Simulation summary

r2SCAN+D4 run on GaAl2Se3 (P-3c1, #165), neutral Se-site vacancy (VSe), in the selenium-rich limit finished: formation energy = 3.54 eV
r2SCAN+rVV10 run on Na2AgMoCl6 (P-31c, #163), neutral Ag-site vacancy (VAg), in the silver-rich limit finished: formation energy = 0.74 eV
r2SCAN run on ordered Ta1.25Nb0.75C (P3m1, #156), neutral C-site vacancy (VC), in the carbon-rich limit finished: formation energy = 3.42 eV
r2SCAN+rVV10 run on Sr2AgAsI2 (P63/mmc), neutral I vacancy, I-rich finished: formation energy = 3.37 eV
r2SCAN run on Zr4As2O13 (C2, #5), neutral O-site vacancy (VO), in the oxygen-rich limit finished: formation energy = 1.82 eV
r2SCAN run on Li8Sr2Al2Sb2Se5 (R-3m, #166), neutral Se-site vacancy (VSe), in the selenium-rich limit finished: formation energy = 5.08 eV
r2SCAN run on MnU4N8 (I4/mmm, #139), neutral N-site vacancy (VN), in the nitrogen-rich limit finished: formation energy = 0.89 eV
r2SCAN run on UZrN2 (R-3m), neutral N vacancy, N-rich finished: formation energy = 4.47 eV
r2SCAN run on cubic PbTiO3 (Pm-3m), neutral O vacancy, O-rich finished: formation energy = 4.31 eV
r2SCAN run on Ti11Mo5N15 (P4mm, #99), neutral N-site vacancy (VN), in the nitrogen-rich limit finished: formation energy = 0.95 eV
r2SCAN run on Rh6CdIn5 (Cmmm, #65), neutral In-site vacancy (VIn), in the indium-rich limit finished: formation energy = 2.26 eV
r2SCAN+rVV10 run on Cu2GaAlTe4 (I-4), neutral Te vacancy, Te-rich finished: formation energy = 2.96 eV
r2SCAN run on Ba12BiV7O32 (Cm), neutral O vacancy, O-rich finished: formation energy = 0.37 eV
r2SCAN run on TiGe2O6 (Pnnm), neutral O vacancy, O-rich finished: formation energy = 4.52 eV
r2SCAN+U run on CoGeTeO6 (P42nm), neutral O vacancy, O-rich finished: formation energy = 2.63 eV
r2SCAN+U run on Mo3(P2O7)2 (P-1), neutral Mo vacancy, Mo-rich finished: formation energy = 1.18 eV
r2SCAN run on Ba2PbHfO6 (R-3, #148), neutral O-site vacancy (VO), in the oxygen-rich limit finished: formation energy = 3.12 eV
r2SCAN run on Hf3Ir2CuInSb2 (Imm2, #44), neutral Cu-site vacancy (VCu), in the copper-rich limit finished: formation energy = 1.89 eV
r2SCAN run on LiHgCd3InTe2Se4 (P-421m), neutral Cd vacancy, Cd-rich finished: formation energy = 3.52 eV
r2SCAN run on Sc3Hf6Co8 (P4/m, #83), neutral Sc-site vacancy (VSc), in the scandium-rich limit finished: formation energy = 0.30 eV
r2SCAN run on half-Heusler ScPtSb (F-43m), neutral Sc vacancy, Sc-rich finished: formation energy = 3.58 eV
r2SCAN run on ordered In0.8Al0.2N (I-4, #82), neutral N-site vacancy (VN), in the nitrogen-rich limit finished: formation energy = 0.70 eV
r2SCAN run on Ti24Nb25Ge23 (Pm), neutral Nb vacancy, Nb-rich finished: formation energy = 0.43 eV
HSE06 run on Rb2Ta2WTeO12 (C2/m, #12), neutral O-site vacancy (VO), in the oxygen-rich limit finished: formation energy = 2.38 eV
r2SCAN run on Pt8Al (P-31m, #162), neutral Pt-site vacancy (VPt), in the platinum-rich limit finished: formation energy = 0.36 eV
r2SCAN run on NaCl-type SrO, neutral Sr-site vacancy (VSr), in the strontium-rich limit finished: formation energy = 8.19 eV
r2SCAN run on Co4AlN5 (I-4), neutral N vacancy, N-rich finished: formation energy = 0.94 eV
r2SCAN+U+rVV10 run on MnMoTeO6 (P21212, #18), neutral Mo-site vacancy (VMo), in the molybdenum-rich limit finished: formation energy = 7.84 eV
r2SCAN run on SrSnTe2 (Pm, #6), neutral Sr-site vacancy (VSr), in the strontium-rich limit finished: formation energy = 4.83 eV
r2SCAN run on CoTi2Ta3O12 (Cmmm, #65), neutral O-site vacancy (VO), in the oxygen-rich limit finished: formation energy = 5.59 eV
r2SCAN+rVV10 run on InAsTe3 (P21/m, #11), neutral Te-site vacancy (VTe), in the tellurium-rich limit finished: formation energy = 1.14 eV
r2SCAN run on Rb6Cu3MnTa2Se4S8 (Fddd, #70), neutral Cu-site vacancy (VCu), in the copper-rich limit finished: formation energy = 0.69 eV